Calculated properties

Crystal & Space group & Method & Result \\
\hline
MnCoB2 & Amm2 & r2SCAN & reflectance at 450 nm 48 %; reflectance at 550 nm 51 %; reflectance at 633 nm 53 %; reflectance at 650 nm 53 % \\
Ca2Pt6P & C2/m & r2SCAN & platinum 5d occupation number per atom 9.1; occupied Pt 5d band center relative to the Fermi level -3.33 eV; phosphorus 3p occupation number per atom 3.5; occupied P 3p band center relative to the Fermi level -5.92 eV \\